Computed values

According to DFT (r2SCAN), a Zn atom (with a share of the trapped electrons; neighbours O at 1.95, 1.99 and 2.04 Å; nearest metal Zn at 2.41 Å; 1.83 Å from the defect) at an O vacancy holding one H (charge -1; as H on metal; the missing O was bonded to 4 Zn; nearest metals Zn at 1.6 Å, Zn at 1.8 Å, Zn at 1.8 Å, Zn at 2.5 Å and Zn at 3.4 Å) in amorphous Ga-Zn-O with Ga:Zn = 1:5 (remark: a learned potential made the glass; metals trap two of the electrons, and in HSE06 such forms are almost never as stable as charge +1) has a ns(defect) − ns(no defect) within the same atom's sphere of 0.07.
At the DFT (r2SCAN) level, a Ga atom (with a share of the trapped electrons; neighbours O at 1.88, 1.88 and 1.89 Å; nearest metal Ga at 2.39 Å; 1.35 Å from the defect) at an O vacancy (charge 0; the missing O was bonded to 3 Ga; nearest metals Ga at 1.4 Å, Ga at 1.9 Å, Ga at 2.7 Å, Zn at 3.2 Å and Ga at 3.5 Å) in amorphous Ga-Zn-O with Ga:Zn = 2:1 (remark: a learned potential made the glass) shows a ns(defect) − ns(no defect) within the same atom's sphere of 0.09.